Computed values

## triclinic K<sub>4</sub>SmNp<sub>3</sub>O<sub>12</sub> in #2
r2SCAN+U results
total spin moment without the 4f contribution (with SOC): 1.85 μB per formula unit

## Er7Ni2Te2 in Imm2
r²SCAN results
total spin moment without the 4f contribution (with SOC): 0.64 μB per formula unit